| compound | symmetry | theory | heat of formation [eV atom⁻¹] |
|---|---|---|---|
| triclinic C20H16N6O8S2 | P-1, no. 2 | r²SCAN+rVV10 | -0.22 |